Relaxed structures from a DFT study of SiH2I2 adsorbed on hydroxylated bixbyite In2O3(111), with 3.4 bridging OH per nm²

They can include metastable forms and reference structures, such as a clean host or a free molecule. Learned potentials proposed many of the starting structures, and made any amorphous part.

A slab (H14I2In48O78Si), relaxed in r2SCAN+rVV10 with the first 49 atoms held:
143
Lattice="14.3236 0 0 -7.1618 12.4046 0 0 0 32" pbc="T T F"
H 4.276 0.312 5.001
H 11.913 3.546 5
H 5.291 8.563 5
H 0.086 6.326 5.257
H -1.729 9.163 5.256
H 1.632 9.319 5.257
O 4.125 0.157 5.938
O 12.12 3.493 5.937
O 5.232 8.755 5.94
O -0.043 6.332 6.211
O 1.694 9.202 6.211
O -1.659 9.272 6.21
O 3.449 5.996 6.622
O -3.696 6.417 6.621
O 0.241 12.394 6.621
O 8.838 3.029 6.812
O 5.363 3.233 6.812
O 7.277 6.14 6.812
O 10.528 0.131 6.859
O 2.008 3.218 6.858
O 8.942 9.053 6.859
In -1.904 5.331 7.169
In 3.492 8.091 7.17
In -1.595 11.385 7.169
In 3.666 1.933 7.328
In 7.031 1.986 7.265
In 10.812 2.209 7.328
In 9.084 5.096 7.264
In 5.364 5.319 7.264
In 7 8.26 7.328
In -0.003 8.269 7.389
In 1.7 5.216 7.525
In -3.497 8.32 7.525
In 1.79 11.269 7.525
In 0.347 2.245 7.673
In -5.394 10.978 7.673
In 5.04 11.583 7.672
O 1.87 0.644 7.817
O 12.826 1.298 7.816
O 6.782 10.46 7.818
O -0.257 4.351 8.133
O 3.517 10.007 8.134
O -3.268 10.448 8.133
O 5.279 0.783 8.196
O 11.002 4.181 8.196
O 5.197 7.437 8.195
O -1.653 7.294 8.305
O 1.667 7.327 8.305
O -0.021 10.185 8.306
O 7.305 2.248 9.326
O 5.442 4.947 9.328
O 8.71 5.212 9.32
O 10.556 1.842 9.513
O 3.479 2.337 9.53
O 7.448 8.218 9.52
O 1.944 4.88 9.687
O -3.901 8.286 9.696
O 1.947 11.649 9.687
O 0.291 2.018 9.844
O 5.26 11.646 9.848
O -5.542 11.132 9.857
In 2.053 0.87 10.157
In 5.412 1.293 10.205
In 12.536 1.345 10.165
In 10.502 4.046 10.202
In 5.558 7.071 10.207
In 6.888 10.182 10.169
In 0.002 4.135 10.311
In -3.562 10.326 10.327
In 3.567 10.337 10.315
In 8.765 1.21 10.439
In 7.158 4.142 10.364
In 3.813 4.22 10.467
In 1.781 6.929 10.458
In 8.899 6.987 10.459
In -2.063 7.375 10.458
In 0.257 10.496 10.454
O -0.287 6.24 10.765
O 1.88 9.031 10.783
O -1.603 9.533 10.806
O -1.933 3.382 10.945
O 5.187 9.038 10.941
O -3.261 12.381 10.965
O 10.819 5.919 11.119
O 3.757 6.423 11.137
O 6.864 0.064 11.153
O 5.592 3.052 11.367
O 8.884 3.324 11.36
O 6.995 6.039 11.375
O 12.649 0.942 12.309
O 1.628 0.983 12.301
O 7.189 10.481 12.302
O 9.194 0.856 12.425
O 9.029 7.512 12.449
O 0.27 3.939 12.487
O 3.325 4.067 12.472
O 3.599 10.662 12.489
O -3.796 10.223 12.572
O -1.888 7.564 12.736
O 1.473 6.994 12.808
O 0.347 10.257 12.771
In -0.349 6.018 12.955
In 2.086 9.102 12.967
In -1.725 9.611 13.008
In -1.687 3.053 13.113
In 5.349 9.405 13.103
In -3.756 12.346 13.084
In 7.14 12.397 13.213
In 7.427 0.043 13.291
In 3.491 6.058 13.335
In 10.643 6.333 13.324
In 8.99 2.97 13.438
In 5.244 3.174 13.438
In 10.864 0.177 13.468
In 1.892 2.935 13.477
In 7.282 6.296 13.452
In 8.747 9.292 13.487
O 7.077 2.127 13.843
O -2.007 5.043 13.776
O 3.765 8.145 13.771
O 8.953 5.05 13.858
O 5.467 5.238 13.878
O -1.739 11.698 13.929
O 3.7 1.808 14.015
O 10.901 2.268 14.042
O 6.894 8.299 14.022
O 0.042 1.935 14.404
O -5.564 11.391 14.39
O 5.455 11.452 14.401
O 2.177 4.777 14.695
O -4.222 8.035 14.692
O 1.946 11.903 14.669
H -5.442 11.511 15.339
H -0.084 1.942 15.359
H 5.52 11.331 15.354
H 2.307 4.774 15.648
H -3.923 8.156 15.597
H -3.401 11.812 15.585
H 1.852 12.014 15.62
Si -1.921 11.782 15.681
H 6.299 0.4 15.851
I -1.038 9.338 15.931
I -2.356 11.964 18.318

A slab (H14I2In48O78Si), relaxed in r2SCAN+rVV10 with the first 49 atoms held:
143
Lattice="14.3236 0 0 -7.1618 12.4046 0 0 0 32" pbc="T T F"
H 4.276 0.312 5.001
H 11.913 3.546 5
H 5.291 8.563 5
H 0.086 6.326 5.257
H -1.729 9.163 5.256
H 1.632 9.319 5.257
O 4.125 0.157 5.938
O 12.12 3.493 5.937
O 5.232 8.755 5.94
O -0.043 6.332 6.211
O 1.694 9.202 6.211
O -1.659 9.272 6.21
O 3.449 5.996 6.622
O -3.696 6.417 6.621
O 0.241 12.394 6.621
O 8.838 3.029 6.812
O 5.363 3.233 6.812
O 7.277 6.14 6.812
O 10.528 0.131 6.859
O 2.008 3.218 6.858
O 8.942 9.053 6.859
In -1.904 5.331 7.169
In 3.492 8.091 7.17
In -1.595 11.385 7.169
In 3.666 1.933 7.328
In 7.031 1.986 7.265
In 10.812 2.209 7.328
In 9.084 5.096 7.264
In 5.364 5.319 7.264
In 7 8.26 7.328
In -0.003 8.269 7.389
In 1.7 5.216 7.525
In -3.497 8.32 7.525
In 1.79 11.269 7.525
In 0.347 2.245 7.673
In -5.394 10.978 7.673
In 5.04 11.583 7.672
O 1.87 0.644 7.817
O 12.826 1.298 7.816
O 6.782 10.46 7.818
O -0.257 4.351 8.133
O 3.517 10.007 8.134
O -3.268 10.448 8.133
O 5.279 0.783 8.196
O 11.002 4.181 8.196
O 5.197 7.437 8.195
O -1.653 7.294 8.305
O 1.667 7.327 8.305
O -0.021 10.185 8.306
O 7.276 2.267 9.341
O 8.707 5.204 9.329
O 5.422 4.95 9.353
O 10.53 1.838 9.517
O 7.45 8.203 9.523
O 3.481 2.366 9.569
O 1.956 4.885 9.71
O -3.883 8.271 9.682
O 1.946 11.661 9.681
O 0.283 2.011 9.827
O -5.555 11.125 9.839
O 5.266 11.646 9.837
In 2.045 0.865 10.159
In 5.392 1.308 10.213
In 12.527 1.34 10.158
In 10.489 4.041 10.203
In 5.556 7.068 10.213
In 6.889 10.178 10.158
In -0.019 4.138 10.284
In -3.571 10.321 10.302
In 3.573 10.348 10.295
In 7.138 4.142 10.383
In 1.763 6.95 10.449
In 8.929 6.987 10.432
In 0.253 10.505 10.447
In 8.739 1.206 10.464
In -2.022 7.374 10.473
In 3.806 4.235 10.562
O -0.276 6.228 10.808
O 1.89 9.053 10.752
O -1.601 9.516 10.778
O 12.366 3.368 10.929
O 5.192 9.036 10.933
O -3.272 12.374 10.928
O 6.859 0.072 11.124
O 10.863 5.921 11.117
O 3.746 6.417 11.166
O 5.557 3.071 11.449
O 8.867 3.329 11.376
O 6.993 6.033 11.398
O 12.635 0.923 12.299
O 1.619 0.957 12.283
O 7.193 10.481 12.291
O 0.274 3.858 12.379
O 9.107 7.508 12.426
O 3.623 10.705 12.443
O 9.113 0.854 12.474
O -3.869 10.183 12.477
O 3.404 4.161 12.691
O 1.458 7.095 12.762
O -1.798 7.594 12.837
O 0.348 10.242 12.769
In 2.109 9.196 12.937
In -1.761 9.664 12.962
In -1.695 3.021 13.083
In -0.235 5.93 13.053
In 5.382 9.432 13.095
In -3.702 12.301 13.081
In 7.144 12.389 13.203
In 7.312 0.005 13.322
In 3.321 6.176 13.338
In -3.571 6.344 13.314
In 8.981 2.943 13.447
In 7.5 6.348 13.402
In 10.831 0.172 13.463
In 1.839 2.912 13.451
In 5.207 3.082 13.547
In 8.774 9.309 13.462
O 3.774 8.215 13.715
O -1.955 5.006 13.772
O -1.797 11.606 13.763
O 7.056 2.13 13.896
O 9.072 5.04 13.861
O 3.595 1.784 13.986
O 10.896 2.248 14.039
O 5.64 5.381 14.026
O 6.949 8.297 13.985
O 0.004 1.916 14.387
O -5.501 11.394 14.39
O 5.462 11.422 14.387
O 1.466 4.884 14.508
O -4.114 8.103 14.684
O 1.928 11.831 14.651
H -0.136 1.94 15.34
H 3.807 5.96 15.327
H 5.521 11.23 15.331
H -5.419 11.506 15.344
H 1.514 4.969 15.467
Si 5.327 5.76 15.648
H -4.202 7.985 15.634
H 1.885 11.848 15.612
H 6.75 5.732 16.11
I 4.714 3.509 16.715
I 4.997 7.936 17.03

A slab (H14I2In48O78Si), relaxed in r2SCAN+rVV10 with the first 49 atoms held:
143
Lattice="14.3236 0 0 -7.1618 12.4046 0 0 0 32" pbc="T T F"
H 4.276 0.312 5.001
H 11.913 3.546 5
H 5.291 8.563 5
H 0.086 6.326 5.257
H -1.729 9.163 5.256
H 1.632 9.319 5.257
O 4.125 0.157 5.938
O 12.12 3.493 5.937
O 5.232 8.755 5.94
O -0.043 6.332 6.211
O 1.694 9.202 6.211
O -1.659 9.272 6.21
O 3.449 5.996 6.622
O -3.696 6.417 6.621
O 0.241 12.394 6.621
O 8.838 3.029 6.812
O 5.363 3.233 6.812
O 7.277 6.14 6.812
O 10.528 0.131 6.859
O 2.008 3.218 6.858
O 8.942 9.053 6.859
In -1.904 5.331 7.169
In 3.492 8.091 7.17
In -1.595 11.385 7.169
In 3.666 1.933 7.328
In 7.031 1.986 7.265
In 10.812 2.209 7.328
In 9.084 5.096 7.264
In 5.364 5.319 7.264
In 7 8.26 7.328
In -0.003 8.269 7.389
In 1.7 5.216 7.525
In -3.497 8.32 7.525
In 1.79 11.269 7.525
In 0.347 2.245 7.673
In -5.394 10.978 7.673
In 5.04 11.583 7.672
O 1.87 0.644 7.817
O 12.826 1.298 7.816
O 6.782 10.46 7.818
O -0.257 4.351 8.133
O 3.517 10.007 8.134
O -3.268 10.448 8.133
O 5.279 0.783 8.196
O 11.002 4.181 8.196
O 5.197 7.437 8.195
O -1.653 7.294 8.305
O 1.667 7.327 8.305
O -0.021 10.185 8.306
O 7.321 2.253 9.335
O 5.462 4.95 9.33
O 8.725 5.209 9.344
O 10.538 1.853 9.533
O 3.478 2.343 9.52
O 7.454 8.207 9.541
O 1.947 4.881 9.683
O -3.909 8.271 9.698
O 1.957 11.645 9.685
O 0.289 2.018 9.843
O -5.56 11.139 9.839
O 5.257 11.648 9.841
In 2.055 0.872 10.167
In 5.41 1.282 10.208
In 12.532 1.345 10.164
In 10.495 4.051 10.217
In 5.564 7.071 10.204
In 6.886 10.187 10.165
In 0.004 4.134 10.303
In -3.581 10.333 10.305
In 3.57 10.337 10.306
In 7.163 4.133 10.386
In 1.794 6.927 10.449
In -2.037 7.396 10.442
In 8.753 1.192 10.462
In 3.821 4.218 10.459
In 8.906 6.984 10.496
In 0.263 10.482 10.453
O -0.282 6.243 10.766
O 1.889 9.028 10.771
O -1.609 9.53 10.771
O -1.936 3.387 10.935
O 5.189 9.041 10.936
O -3.268 12.384 10.948
O 6.87 0.04 11.121
O 10.852 5.945 11.146
O 3.768 6.419 11.126
O 5.583 3.049 11.365
O 8.888 3.363 11.443
O 6.99 6.035 11.399
O 12.649 0.931 12.299
O 1.643 0.974 12.305
O 7.186 10.49 12.297
O 9.129 0.813 12.455
O 0.267 3.926 12.471
O 3.309 4.067 12.46
O 9.009 7.401 12.545
O -3.899 10.178 12.458
O 3.6 10.667 12.48
O 1.502 6.985 12.785
O -1.792 7.628 12.786
O 0.357 10.196 12.803
In -0.3 6.002 12.951
In 2.105 9.093 12.954
In -1.79 9.684 12.962
In -1.692 3.043 13.092
In 5.346 9.441 13.096
In -3.694 12.332 13.11
In 7.16 12.401 13.209
In 3.477 6.051 13.325
In -3.551 6.448 13.314
In 0.145 12.369 13.32
In 5.202 3.15 13.441
In 10.844 0.162 13.469
In 8.936 2.815 13.485
In 1.882 2.92 13.467
In 7.178 6.34 13.468
In 8.753 9.295 13.474
O -1.991 5.058 13.736
O 6.993 2.062 13.815
O 3.784 8.143 13.756
O -1.812 11.597 13.769
O 5.433 5.223 13.887
O 3.655 1.827 14.038
O 10.903 2.255 14.015
O 8.886 4.984 14.044
O 6.89 8.35 14.019
O 0.016 1.938 14.394
O -5.494 11.402 14.393
O 5.462 11.459 14.397
O -4.015 8.227 14.645
O 2.119 4.796 14.667
O 1.922 11.911 14.687
H -0.125 1.946 15.348
H 5.526 11.32 15.349
H -5.408 11.492 15.349
H 2.227 4.805 15.622
H 10.542 5.605 15.613
H -4.048 8.136 15.612
H 1.861 12.055 15.636
Si 9.066 5.426 15.727
H 7.842 6.309 15.676
I 8.556 3.246 16.805
I 9.483 6.981 17.963

A slab (H14I2In48O78Si), relaxed in r2SCAN+rVV10 with the first 49 atoms held:
143
Lattice="14.3236 0 0 -7.1618 12.4046 0 0 0 32" pbc="T T F"
H 4.276 0.312 5.001
H 11.913 3.546 5
H 5.291 8.563 5
H 0.086 6.326 5.257
H -1.729 9.163 5.256
H 1.632 9.319 5.257
O 4.125 0.157 5.938
O 12.12 3.493 5.937
O 5.232 8.755 5.94
O -0.043 6.332 6.211
O 1.694 9.202 6.211
O -1.659 9.272 6.21
O 3.449 5.996 6.622
O -3.696 6.417 6.621
O 0.241 12.394 6.621
O 8.838 3.029 6.812
O 5.363 3.233 6.812
O 7.277 6.14 6.812
O 10.528 0.131 6.859
O 2.008 3.218 6.858
O 8.942 9.053 6.859
In -1.904 5.331 7.169
In 3.492 8.091 7.17
In -1.595 11.385 7.169
In 3.666 1.933 7.328
In 7.031 1.986 7.265
In 10.812 2.209 7.328
In 9.084 5.096 7.264
In 5.364 5.319 7.264
In 7 8.26 7.328
In -0.003 8.269 7.389
In 1.7 5.216 7.525
In -3.497 8.32 7.525
In 1.79 11.269 7.525
In 0.347 2.245 7.673
In -5.394 10.978 7.673
In 5.04 11.583 7.672
O 1.87 0.644 7.817
O 12.826 1.298 7.816
O 6.782 10.46 7.818
O -0.257 4.351 8.133
O 3.517 10.007 8.134
O -3.268 10.448 8.133
O 5.279 0.783 8.196
O 11.002 4.181 8.196
O 5.197 7.437 8.195
O -1.653 7.294 8.305
O 1.667 7.327 8.305
O -0.021 10.185 8.306
O 7.332 2.258 9.31
O 5.47 4.956 9.32
O 8.729 5.252 9.335
O 10.552 1.841 9.517
O 3.488 2.344 9.499
O 7.444 8.211 9.548
O 1.956 4.885 9.678
O -3.928 8.279 9.717
O 1.965 11.636 9.693
O 0.279 2.025 9.843
O -5.543 11.141 9.852
O 5.251 11.624 9.874
In 2.065 0.884 10.149
In 6.922 10.193 10.137
In 5.426 1.295 10.194
In 12.526 1.344 10.175
In 10.489 4.071 10.209
In 5.578 7.062 10.199
In -0.002 4.142 10.325
In 7.186 4.131 10.335
In -3.54 10.333 10.329
In 3.53 10.303 10.314
In 3.833 4.21 10.42
In 1.781 6.922 10.442
In 8.766 1.197 10.46
In -2.06 7.397 10.463
In 0.253 10.5 10.462
In 8.885 7.026 10.569
O -0.308 6.223 10.76
O 1.907 9.006 10.819
O -1.598 9.54 10.775
O 5.207 9.06 10.927
O -3.256 12.396 10.933
O 12.366 3.388 10.958
O 6.896 0.106 11.108
O 3.807 6.418 11.145
O 10.72 5.963 11.196
O 5.613 3.062 11.353
O 8.89 3.313 11.376
O 7.02 6.023 11.367
O 12.653 0.886 12.311
O 1.663 1.015 12.256
O 3.29 3.974 12.391
O 7.307 10.428 12.37
O 9.184 0.811 12.453
O 0.255 3.949 12.497
O -3.793 10.192 12.499
O -1.876 7.576 12.642
O 3.549 10.516 12.618
O 1.547 6.916 12.66
O 8.784 7.567 12.702
O 0.371 10.296 12.664
In 5.437 9.661 12.942
In -0.342 6.066 13.006
In -1.684 3.058 13.116
In 1.948 9.02 13.084
In -1.702 9.618 13.064
In -3.588 12.362 13.093
In 0.067 0.028 13.197
In 3.401 5.886 13.25
In 7.344 0.003 13.312
In 1.872 2.879 13.449
In 8.997 2.919 13.446
In 5.248 3.103 13.428
In 7.251 6.159 13.434
In -3.655 6.332 13.357
In 10.844 0.161 13.517
In -5.311 9.395 13.703
O -2.008 5.046 13.78
O -1.741 11.612 13.776
O 7.082 2.114 13.86
O 8.967 5.021 13.889
O 5.427 5.173 13.859
O 3.694 1.838 14.039
O 10.918 2.253 14.048
O 6.11 8.007 14.093
O 3.558 7.86 14.173
O -5.332 11.631 14.32
O 0.023 1.932 14.396
O 5.533 11.475 14.372
O -3.674 8.151 14.593
O 2.143 4.716 14.65
O 1.934 11.935 14.69
Si 4.855 7.929 15.176
H 5.679 11.197 15.287
H -5.314 11.641 15.287
H -0.094 1.906 15.352
I 0.109 8.338 15.399
H 2.211 4.788 15.606
H -3.74 8.078 15.552
H 1.862 11.8 15.639
H 4.752 9.22 15.905
H 4.958 6.786 16.1
I 8.033 9.34 16.434
